Calculated properties

| Crystal | Space group | Theory | Reflectance (450 nm) [%] | Reflectance (550 nm) [%] | Reflectance (633 nm) [%] | Reflectance (650 nm) [%] |
|---|---|---|---|---|---|---|
| intermetallic Hf3Rh2Pd | Cmmm | r2SCAN | 28 | 47 | 59 | 60 |
| intermetallic Zr5CdPb3 | P6_3/mcm | r2SCAN | 44 | 47 | 51 | 51 |
| Pt2Bi3Te | P-3m1 | r²SCAN+rVV10 | 61 | 61 | 66 | 67 |
| intermetallic ZrCu2Zn9 | P6/mmm | r2SCAN | 65 | 69 | 64 | 63 |
| Sr2Ir4GeSb3 | P-4m2 | r2SCAN | 41 | 45 | 52 | 53 |
| K3Ag2CdCl9 | P-3m1 | r²SCAN+rVV10 | 1 | 1 | 18 | 29 |
| Ti2MnFePt2Ga2 | P-4m2 | r2SCAN | 50 | 50 | 50 | 50 |
| HfZrPd2Cu2In2 | P-4m2 | r2SCAN | 38 | 40 | 49 | 51 |